{"formula": "La11Ru4Cd9", "sg": "No. 65", "case": "(110) slab", "xc": "r2SCAN", "work function Φ [eV]": 2.81}
{"formula": "Ti5VC6", "sg": "No. 12", "case": "(10-1) slab", "xc": "r2SCAN", "work function Φ [eV]": 4.29}